Calculations on Bi2Nb3Se6 (space group P6_3/mcm, #193) with r²SCAN+rVV10 yield a mean Bader basin volume (Bi) of 38.8 Å³, a mean Bader basin volume (Nb) of 14.0 Å³ and a mean Bader basin volume (Se) of 26.4 Å³. With r²SCAN+U, we obtain for SrMn2(P2O7)2 (space group P-1, #2) a field gradient Vzz (Sr) of 7.77 ×10²¹ V/m², a field gradient's asymmetry (Sr) of 0.95, a quadrupole coupling size (Sr) of 57.3 MHz and a highest NQR line (Sr) of 8.81 MHz.